When La6BiAs3P2 in C2/m, no. 12 is calculated with r²SCAN+rVV10, the calculated energy band gap is 0.00 eV.

When FeRh2 in Cm, no. 8 is calculated with HSE, the calculated energy band gap is 0.00 eV.